With LDA, we obtain for MoNbSe2Te2 [Pm, no. 6] a density of states within about 0.4 eV of the Fermi level of 0.430 states/eV per atom.
With WC, we obtain for MnFe3Ni3Co intermetallic [Pmm2, no. 25] (pressure: 3 GPa) a density of states within about 0.4 eV of the Fermi level of 1.144 states/eV per atom, a spin polarisation near the Fermi level of -34.26 % and a largest spin moment on one atom of 2.886 μB.